{"formula": "fluorinated β-Ga₂O₃ (010) surface with an F coverage of 11.6 nm⁻²", "case": "reaction Ga* + 3 F* + C2H6(g) → Ga vacancy + GaF2(C2H5)(g) + HF(g) at a top Ga atom (originally bonded to 3 F and 2 O), 1.37 nm² cell", "xc": "ωB97M-V//r2SCAN+rVV10", "remark": "r2SCAN+rVV10 missed its lab check on which materials etch; the surface is metastable, as it has a lower form", "overall energy of reaction per atom etched [eV]": 5.44}
{"formula": "Cl-terminated m-HfO₂(1̄11) (9.2 Cl nm⁻²)", "case": "reaction Hf* + 4 Cl* + H2(g) → Hf vacancy + HfHCl3(g) + HCl(g) at a top Hf atom (originally bonded to 4 O and 3 Cl), 1.31 nm² cell", "xc": "r2SCAN+rVV10", "remark": "this method missed its lab check on which materials etch; includes the strain of a crowded layer; may include a rearrangement of the surface", "overall energy of reaction per atom etched [eV]": 3.56}
{"formula": "solid LaF₃", "sg": "P-3c1", "case": "etch reaction LaF3(s) + TMEDA(g) → LaF3(TMEDA)(g) (TMEDA = tetramethylethylenediamine)", "xc": "HSE06-D3(BJ)//r2SCAN+rVV10", "remark": "only r2SCAN+rVV10 has a lab check's verdict", "overall energy of reaction per atom etched [eV]": 2.64}
{"formula": "fluorinated alpha-Al₂O₃(0001), 10.2 F/nm²", "case": "reaction Al* + 3 F* + 3 SiCl4(g) → Al vacancy + AlCl3(g) + 3 SiFCl3(g) at a top Al atom (originally bonded to 3 F and 3 O), in a rebuilt form of the surface, 1.37 nm² cell", "xc": "r2SCAN+rVV10", "remark": "this method missed its lab check on which materials etch; the starting site has a lower form; the surface has many rebuilt forms, and lower ones may exist", "overall energy of reaction per atom etched [eV]": 3.77}
{"formula": "alpha-AlF₃ (011̄2) slab with one surplus AlF₃ formula unit on the surface", "case": "reaction Al* + 3 F* + SiBr4(g) → AlF2Br(g) + SiFBr3(g) at the added Al atom (originally bonded to 5 F), 1.92 nm² cell", "xc": "ωB97M-V//r2SCAN+rVV10", "remark": "r2SCAN+rVV10 missed its lab check on which materials etch", "overall energy of reaction per atom etched [eV]": 2.99}
{"formula": "bulk ScF3", "sg": "Pm-3m", "case": "etch reaction ScF3(s) + 3 HCl(g) → ScCl3(g) + 3 HF(g)", "xc": "HSE06-D3(BJ)//r2SCAN+rVV10", "remark": "only r2SCAN+rVV10 has a lab check's verdict", "overall energy of reaction per atom etched [eV]": 3.92}
{"formula": "bulk HfF4", "sg": "C2/c", "case": "etch reaction HfF4(s) + 2 Hacnac(g) → HfF2(acnac)2(g) + 2 HF(g) (acnac = 4-iminopent-2-en-2-olate)", "xc": "HSE06-D3(BJ)//r2SCAN+rVV10", "remark": "only r2SCAN+rVV10 has a lab check's verdict", "overall energy of reaction per atom etched [eV]": 2.12}
{"formula": "GaF₃(011̄2) with a single GaF₃ unit added", "case": "reaction Ga* + 3 F* + 2 Sn(acac)2(g) → GaF(acac)2(g) + 2 SnF(acac)(g) at the added Ga atom (originally bonded to 6 F), 2.01 nm² cell", "xc": "HSE06-D3(BJ)//r2SCAN+rVV10", "remark": "r2SCAN+rVV10 missed its lab check on which materials etch", "overall energy of reaction per atom etched [eV]": 0.97}
{"formula": "(111)-oriented bixbyite In₂O₃ with a clean surface", "case": "reaction In* + 3 Hhfac(g) → In vacancy holding 3 H + In(hfac)3(g) at a top In atom (originally bonded to 5 O), 1.78 nm² cell", "xc": "HSE06-D3(BJ)//r2SCAN+rVV10", "remark": "r2SCAN+rVV10 missed its lab check on which materials etch", "overall energy of reaction per atom etched [eV]": -1.24}
{"formula": "β-ZrF₄(100) carrying one extra ZrF₄ formula unit", "case": "reaction Zr* + 4 F* + 3 Hhfac(g) → ZrF(hfac)3(g) + 3 HF(g) at the added Zr atom (originally bonded to 6 F), 1.54 nm² cell", "xc": "rev-vdW-DF2//r2SCAN+rVV10", "remark": "r2SCAN+rVV10 missed its lab check on which materials etch", "overall energy of reaction per atom etched [eV]": 1.15}
{"formula": "(010) facet of YF₃", "case": "reaction Y* + 3 F* + HCOOH(g) → Y vacancy + YF2(HCOO)(g) + HF(g) at a top Y atom (originally bonded to 8 F), 1.66 nm² cell", "xc": "HSE06-D3(BJ)//r2SCAN+rVV10", "remark": "r2SCAN+rVV10 missed its lab check on which materials etch", "overall energy of reaction per atom etched [eV]": 5.56}
{"formula": "bare monoclinic HfO2(-111)", "case": "reaction Hf* + 4 CF3COOH(g) → Hf vacancy holding 4 H + Hf(CF3COO)4(g) at a top Hf atom (originally bonded to 6 O), 1.31 nm² cell", "xc": "HSE06-D3(BJ)//r2SCAN+rVV10", "remark": "r2SCAN+rVV10 missed its lab check on which materials etch", "overall energy of reaction per atom etched [eV]": -1.35}
{"formula": "surface-fluorinated wurtzite ZnO(101̄0), θ(F) = 11.9 nm⁻²", "case": "reaction Zn* + 2 F* + SiBr4(g) → Zn vacancy + ZnFBr(g) + SiFBr3(g) at a top Zn atom (originally bonded to 4 F and 1 O), 1.34 nm² cell", "xc": "HSE06-D3(BJ)//r2SCAN+rVV10", "remark": "r2SCAN+rVV10 missed its lab check on which materials etch; the surface is metastable, as it has a lower form", "overall energy of reaction per atom etched [eV]": 1.27}
{"formula": "(101̄4) facet of CoCl₂", "case": "reaction Co* + 2 Cl* + 2 HCOOH(g) → Co vacancy + Co(HCOO)2(g) + 2 HCl(g) at a top Co atom (originally bonded to 5 Cl), 1.49 nm² cell", "xc": "r2SCAN+rVV10", "remark": "this method missed its lab check on which materials etch", "overall energy of reaction per atom etched [eV]": 3.21}
{"formula": "solid NiCl₂", "sg": "R-3m", "case": "etch reaction NiCl2(s) + 2 CO(g) → NiCl2(CO)2(g)", "xc": "r2SCAN+rVV10", "overall energy of reaction per atom etched [eV]": 0.58}
{"formula": "solid CaF₂", "sg": "Fm-3m", "case": "etch reaction CaF2(s) + NH3(g) → CaF2(NH3)(g)", "xc": "HSE06-D3(BJ)//r2SCAN+rVV10", "remark": "only r2SCAN+rVV10 has a lab check's verdict", "overall energy of reaction per atom etched [eV]": 3.61}